Within r²SCAN, the (100) facet of Y₂Co₃Al₉ (Cmcm) (nonmagnetic calculation) is found to have a work function of 4.03 eV.
Within r²SCAN, the (021) facet of CaPtZn (Cmcm) is found to have a work function of 2.86 eV.